compound	theory	result
RuB2(100)/Cu(110) interface, fit 4	r2SCAN+rVV10	ideal work of separation 3.43 J/m2; d_min (film–substrate) 1.99 Å; contact potential difference V_CPD 0.633 eV
rhombohedral Al2O3(0001)/SrF2(111) interface	r2SCAN+rVV10	ideal work of separation 1.06 J/m2; d_min (film–substrate) 1.80 Å; interface dipole 0.305 eV